{"compound": "monoclinic AuMnZr", "space_group": "C2/m", "method": "GGA-PBEsol", "minimum distance from Au to its nearest neighbors [Å]": 2.685, "distance from Au to its farthest first-shell neighbor [Å]": 3.115}